Computed values

compound; space group; functional; formation energy from the elements [eV atom⁻¹]
Hg2Mg2STe3; Pmm2; r²SCAN; -0.67
B2CoMoW; Cmmm; PBEsol; -0.45
Al2O6SiZn; I4/m; MACE-MPA-0 (machine-learned potential); -2.06
FeRu2Sn6Sr; Cmcm; PBE; -0.20